DFT-HSE06 gives electrons trapped by the film itself in amorphous SiO2 (remark: this method failed its lab check; a learned potential made the glass; HSE06 spreads holes too much in silica) a CTL standard deviation across sites, (-1/-2), relative to E_VBM of 0.29 eV and a CTL standard deviation across sites, (0/-2), relative to E_VBM of 0.19 eV.
DFT-HSE06 predicts that interstitial Pt in amorphous InGaZnO4 (remark: this method failed its lab check; a learned potential made the glass) has a CTL standard deviation across sites, (+3/+2), relative to E_VBM of 0.22 eV, a CTL standard deviation across sites, (+1/0), relative to E_VBM of 0.29 eV and a CTL standard deviation across sites, (+2/0), relative to E_VBM of 0.27 eV.
DFT-HSE06 gives Ni on Te's site in amorphous TeO2 (remark: this method failed its lab check; a learned potential made the glass; the carrier often lies away from the defect) a CTL standard deviation across sites, (+1/0), relative to E_VBM of 0.36 eV, a CTL standard deviation across sites, (0/-1), relative to E_VBM of 0.48 eV, a CTL standard deviation across sites, (-2/-3), relative to E_VBM of 0.30 eV and a CTL standard deviation across sites, (0/-2), relative to E_VBM of 0.16 eV.
DFT-HSE06 predicts that O-site N (NO) in glassy Al2O3 (remark: this method failed its lab check; a learned potential made the glass) has a CTL standard deviation across sites, (+1/0), relative to E_VBM of 0.61 eV and a CTL standard deviation across sites, (0/-1), relative to E_VBM of 0.41 eV.
DFT-HSE06 predicts that Gd on Y's site in amorphous Y2O3 (remark: this method failed its lab check; a learned potential made the glass; the carrier often lies away from the defect) has a CTL standard deviation across sites, (0/-1), relative to E_VBM of 0.19 eV.
DFT-HSE06 predicts that interstitial Na in amorphous LaAlO3 (remark: this method failed its lab check; a learned potential made the glass) has a CTL standard deviation across sites, (+1/0), relative to E_VBM of 0.20 eV.
DFT-HSE06 predicts that Hf-site Ba (BaHf) in glassy HfO2 (remark: this method failed its lab check; a learned potential made the glass) has a CTL standard deviation across sites, (0/-1), relative to E_VBM of 0.43 eV, a CTL standard deviation across sites, (-1/-2), relative to E_VBM of 0.33 eV and a CTL standard deviation across sites, (0/-2), relative to E_VBM of 0.20 eV.
DFT-HSE06 predicts that interstitial B in amorphous La2O3 (remark: this method failed its lab check; a learned potential made the glass; the carrier often lies away from the defect) has a CTL standard deviation across sites, (+3/+2), relative to E_VBM of 0.32 eV and a CTL standard deviation across sites, (+2/+1), relative to E_VBM of 0.20 eV.
DFT-HSE06 predicts that Re on Zr's site in amorphous ZrO2 (remark: this method failed its lab check; a learned potential made the glass) has a CTL standard deviation across sites, (+3/+2), relative to E_VBM of 0.15 eV, a CTL standard deviation across sites, (+2/+1), relative to E_VBM of 0.32 eV, a CTL standard deviation across sites, (+1/0), relative to E_VBM of 0.26 eV and a CTL standard deviation across sites, (0/-1), relative to E_VBM of 0.23 eV.
DFT-HSE06 gives O-site C (CO) in glassy Nb2O5 (remark: this method failed its lab check; a learned potential made the glass) a CTL standard deviation across sites, (+2/+1), relative to E_VBM of 0.34 eV, a CTL standard deviation across sites, (+1/0), relative to E_VBM of 0.42 eV, a CTL standard deviation across sites, (+2/0), relative to E_VBM of 0.29 eV, a CTL standard deviation across sites, (0/-2), relative to E_VBM of 0.19 eV and a CTL standard deviation across sites, (+1/-2), relative to E_VBM of 0.18 eV.
DFT-HSE06 gives C on O's site in amorphous SnO2 (remark: this method failed its lab check; a learned potential made the glass; only 2 of 6 sites gave a value) a CTL standard deviation across sites, (+2/+1), relative to E_VBM of 0.03 eV, a CTL standard deviation across sites, (+1/0), relative to E_VBM of 0.08 eV, a CTL standard deviation across sites, (-1/-2), relative to E_VBM of 0.41 eV and a CTL standard deviation across sites, (0/-2), relative to E_VBM of 0.12 eV.
DFT-HSE06 predicts that W-site As (AsW) in glassy WO3 (remark: this method failed its lab check; a learned potential made the glass; often metastable) has a CTL standard deviation across sites, (-1/-2), relative to E_VBM of 0.35 eV.